Simulation summary

At the r2SCAN level, Mo substituting for W in Nb3WC4 [R-3m] (1 in 4) shows a ΔE_sub of -0.22 eV.

At the PBEsol level, Al1 Mg1 Rh2(110) [P4/mmm, #123] (film 6.4 angstroms in thickness) shows a work function Φ of 4.51 eV.